{"formula": "amorphous InGaZnO4", "case": "O atom (bonded to 1 In, 1 Ga and 1 Zn; 3.65 Å from the defect) at interstitial H (charge -1; as a hydroxyl; nearest metals Ga at 2.5 Å, Ga at 2.7 Å, In at 2.7 Å, Zn at 2.7 Å and Ga at 2.8 Å)", "xc": "DFT-r2SCAN", "remark": "not checked against measurements; a learned potential made the glass; it may ionize in a larger cell; metals trap two of the electrons, and in HSE06 such forms are almost never as stable as charge +1; includes a lasting rearrangement of the glass; without the cell's charged background, about 0.2 eV higher per unit of positive charge; with the core hole its sign may differ", "initial-state contribution to the O 1s binding energy shift from the average over O atoms in the defect-free film [eV]": -0.04, "initial-state O 1s core-level binding energy shift relative to the same atom in the defect-free structure [eV]": 0.18}